First-principles data

crystal, system, functional, remark, result
α-cristobalite SiO2(101) surface with 4.9 single silanol groups per nm², "band of the symmetric C-H stretch of CH3 bonded to In (2 modes per cell) at the reacting site after the step Hf-O-H* + InMe3 → Hf-O-InMe2* + CH4 (earlier: HfCl4 binds at O-H and loses Cl as HCl, then H2O replaces the grafted group's Cl with OH, releasing HCl (three times)), 1.6 nm² surface cell", r2SCAN+rVV10, the product may have lower forms, ⟨d⟩ of the stretching bonds 1.091 Å; Cartesian IFC between the bonded atoms in the bond direction 30.9 eV/Å²
amorphous indium gallium oxide with an atomic In:Ga ratio of 1:1, "In atom (bonded to 5 O; 3.69 Å from the defect) at an O vacancy (charge 0; the missing O was bonded to 2 In and 1 Ga; nearest metals Ga at 1.6 Å, In at 2.0 Å, In at 2.3 Å, In at 3.6 Å and In at 3.7 Å)", DFT-r2SCAN, not checked against measurements; a learned potential made the glass; with the core hole its sign may differ, "initial-state contribution to the In 1s binding energy shift from the average over In atoms in the defect-free film -0.01 eV; initial-state contribution to the In 1s binding energy shift, referenced to the same atom with no defect present 0.03 eV"